| Formula | Case | Functional | Remark | Result |
|---|---|---|---|---|
| amorphous In-Zn-O with In:Zn = 1:5 | Zn atom (bonded to 4 O; 3.81 Å from the defect) at an O vacancy holding one H (charge -1; as H on metal; the missing O was bonded to 1 In and 3 Zn; nearest metals Zn at 1.6 Å, Zn at 1.9 Å, In at 2.1 Å, Zn at 2.5 Å and Zn at 3.1 Å) | HSE06 on r2SCAN geometries | such values missed their lab check; a learned potential made the glass; it may ionize in a larger cell; metals trap two of the electrons, and in HSE06 such forms are almost never as stable as charge +1 | ⁶⁷Zn quadrupole coupling C_Q (eQV_zz/h) 27.2 MHz |
| amorphous In-Ga-Zn-O (In:Ga:Zn = 2:1:3) | Zn atom (bonded to 4 O; 3.26 Å from the defect) at an O vacancy (charge 0; the missing O was bonded to 2 In, 1 Ga and 1 Zn; nearest metals In at 2.3 Å, In at 2.4 Å, Zn at 2.5 Å, Ga at 3.0 Å and Zn at 3.2 Å) | HSE06 on r2SCAN geometries | such values missed their lab check; a learned potential made the glass; the sign means little, as η is near 1 | ⁶⁷Zn quadrupole coupling C_Q (eQV_zz/h) -29.4 MHz |
| amorphous In-Zn-O with In:Zn = 1:2 | Zn atom (bonded to 4 O; 3.23 Å from the defect) at an O vacancy with one H 2.9 Å away (charge -1; as H on metal; the missing O was bonded to 4 Zn; the metals nearest to the vacant site are Zn at 1.5 Å, Zn at 1.6 Å, Zn at 1.8 Å, Zn at 2.3 Å and Zn at 3.2 Å) | HSE06 on r2SCAN geometries | such values missed their lab check; a learned potential made the glass; it may ionize in a larger cell; metals trap two of the electrons, and in HSE06 such forms are almost never as stable as charge +1 | ⁶⁷Zn quadrupole coupling C_Q (eQV_zz/h) 35.5 MHz |
| amorphous Ga-Zn-O with Ga:Zn = 1:2 | Zn atom (bonded to 5 O; 3.38 Å from the defect) at an O vacancy (charge 0; the missing O was bonded to 1 Ga and 2 Zn; nearest metals Ga at 1.5 Å, Zn at 1.5 Å, Zn at 2.1 Å, Ga at 3.2 Å and Zn at 3.4 Å) | DFT-r2SCAN | such values missed their lab check; a learned potential made the glass | ⁶⁷Zn quadrupole coupling C_Q (eQV_zz/h) -23.3 MHz; quadrupolar asymmetry parameter ηQ 0.78 |
| amorphous Ga-Zn oxide (Ga:Zn = 1:5) | Zn atom (bonded to 4 O at 1.92 to 2.02 Å) (the higher in coupling of 2 such), defect-free, quenched sample 5 | LAK on r2SCAN geometries | such values missed their lab check; a learned potential made the glass; the sign means little, as η is near 1 | ⁶⁷Zn quadrupole coupling C_Q (eQV_zz/h) 11.8 MHz |